Calculations on cubic Ca$_6$YTe$_8$ (space group Fm$\bar{3}$m) with r2SCAN+rVV10 yield a volume of 33.4 Å³ per atom.

With r2SCAN, we obtain for Pd13As2 (space group P-1) a formation energy of -0.18 eV per atom.

Calculations on monoclinic Cs$_2$HfMo$_3$O$_{12}$ (space group C2/c) with r2SCAN yield an electrons per atom (filled shells, O 2p) of 4.8 and a band centre from the valence band top (filled shells, O 2p) of -1.72 eV.

With r2SCAN+rVV10, we obtain for C12H7CeN2O7 (space group Cc) a mean Bader charge (Ce) of 2.30 e, a mean Bader charge (C) of 0.57 e, a mean Bader charge (O) of -1.27 e, a mean Bader charge (N) of -1.33 e and a mean Bader charge (H) of 0.33 e.

With r2SCAN, we obtain for tetragonal TaRh$_2$Zn (space group I4/mmm) a formation energy of -0.60 eV per atom.

Calculations on CoPO4 (space group I-4) with r2SCAN+U yield an electrons per atom (filled shells, Co 3d) of 6.8, a band centre from the valence band top (filled shells, Co 3d) of -4.31 eV, an electrons per atom (filled shells, P 3p) of 1.0, a band centre from the valence band top (filled shells, P 3p) of -5.05 eV, an electrons per atom (filled shells, O 2p) of 5.0 and a band centre from the valence band top (filled shells, O 2p) of -2.86 eV.

With r2SCAN, we obtain for CaZrO3 (space group R-3c) a calculated least direct gap of 4.47 eV.

With r2SCAN+U, we obtain for NiSb3(PO4)6 (space group R3) an other spins edge below the valence band top of 0.00 eV and an other spins edge above the conduction band bottom of 2.69 eV.

Calculations on hexagonal Li$_2$BaSiO$_4$ (space group P6$_3$cm) with r2SCAN yield a field gradient Vzz (Ba) of -19.3 ×10²¹ V/m², a field gradient's asymmetry (Ba) of 0.75, a quadrupole coupling size (Ba) of 110 MHz and a highest NQR line (Ba) of 60.2 MHz.

With r2SCAN, we obtain for cubic MgTaNi$_4$ (space group F$\bar{4}$3m) a unscreened plasma energy of free electrons of 3.20 eV, a lowest plasmon of 8.66 eV, a plasmonic quality −ε1/ε2 at 633 nm of 0.15, a sunlight absorbed by an opaque piece of 35 %, a daylight through a 10 nm film of 19 % and a mean interband ε2 from 800 to 2500 nm of 56.

Calculations on orthorhombic InGa$_4$S$_7$ (space group Pmn2$_1$) with r2SCAN+rVV10 yield a shear modulus of 18.6 GPa, a Young's modulus of 45.5 GPa, a Poisson ratio of 0.23, a density of 3.65 g/cm³, a hydrostatic bulk modulus of 27.6 GPa and a universal anisotropy index of 0.47.

Calculations on triclinic FeNi$_4$Ru (space group P$\bar{1}$) with r2SCAN yield a plasma frequency of 3.32 eV, a rms Fermi velocity of 2.27 ×10⁵ m/s, a resistivity times mean free path of 12.5 ×10⁻¹⁶ Ω m², a lowest plasma frequency of 2.71 eV, a highest plasma frequency of 3.80 eV and a resistivity times mean free path along best axis of 10.4 ×10⁻¹⁶ Ω m².

With HSE06, we obtain for orthorhombic K$_2$EuF$_6$ (space group Immm) a calculated band gap of 1.11 eV.

With r2SCAN+U, we obtain for tetragonal CoPtTeO$_6$ (space group P4$_2$nm) an energy above hull of 0.0 meV/atom, a density of 8.05 g/cm³ and a formation energy with spin-orbit coupling of -1.092 eV/atom.

With r2SCAN, we obtain for La2Cu4AsP3 (space group P-4m2) a quadrupole coupling size (As) of 108 MHz and a highest NQR line (As) of 54.0 MHz.

With r2SCAN+rVV10, we obtain for orthorhombic KSnBr$_3$ (space group Cmcm) an energy above hull of 15 meV/atom, a cohesive energy of 3.06 eV/atom, a density of 4.01 g/cm³ and a formation energy with spin-orbit coupling of -1.287 eV/atom.